* Ti-Bi compound Ti3Bi (No. 15), Zr_Ti (10-fold site), 1 in 24: optB88-vdW average DOS within approximately ±0.4 eV of the Fermi level 1.109 states/eV per atom
* CdCu2SiSe3Te(010) surface (No. 8), 8.2 Å film: PBEsol electron affinity χ 3.98 eV
* AgSr2O2Br (No. 166), Pb_Ag, 1 in 4: r2SCAN length of lattice vector a 4.021 Å, lattice constant c 30.14 Å, mean dopant–neighbour distance over the 2 closest atoms 2.258 Å, relative change in volume per atom 1.141 %
* ordered In0.875Ga0.125P0.125As0.875 (No. 1), Te_As (site 5 of 7), 1 in 14: r2SCAN (remark: doubtful) b 7.422 Å
* ordered Hf0.875Ti0.125C (No. 12), Sc_Hf (site 4 of 4), 1 in 14: PBEsol substitution energy E_sub 1.10 eV
* Zr-Rh-Pd-Al compound Zr3Rh2PdAl3 (No. 189), (10-10) facet, 18.5 Å film: MACE-MPA-0 (machine-learned potential) E_surf 1.76 J m⁻²
* ordered Hf2BiAs0.5P0.5 (No. 164): LDA average DOS within approximately ±0.4 eV of the Fermi level 0.304 states/eV per atom
* CdKCO3F (No. 188), neutral Va_F, 42-atom cell, from the pure elements: HSE06 (remark: doubtful: it includes the strain energy of another functional's geometry) formation energy 5.30 eV
* ordered Sc0.6Ga0.4N (No. 71): MS-PBEl (remark: doubtful: it includes the strain energy of another functional's geometry) ΔE_f -1.04 eV per atom
* yttrium copper fluoride (YCuF6) (No. 148), Zn_Cu, 1 in 4: r2SCAN length of lattice vector a 5.192 Å, lattice constant c 14.24 Å, mean dopant–neighbour distance over the 6 closest atoms 1.922 Å, relative change in volume per atom 0.837 %
* M-carbon (C), neutral Va_C (site 4 of 4), 32-atom cell, from the pure elements: PBEsol formation energy 6.63 eV
* ordered YZn2Ga0.5Al1.5 (No. 115), Sn_Ga, 1 in 4: PBEsol average DOS within approximately ±0.4 eV of the Fermi level 0.231 states/eV per atom
* UPtIn (P-62m): PBEsol magnetic moment 0.72 μB/atom [experiment: saturation moment per atom = 0.0833 μB (Fe2P type, polycrystal, 4.2 K, spontaneous moment)]
* zirconium platinum germanide (Zr2PtGe2) (No. 12): r²SCAN+SOC average DOS within approximately ±0.4 eV of the Fermi level 0.432 states/eV per atom
* Pb2MgS2Se(11-20) surface (No. 156), 8.1 Å film: EV93 calculated min. direct gap 2.334 eV
* LiAuBr2 (R-3m): LDA m_e* 0.39 m₀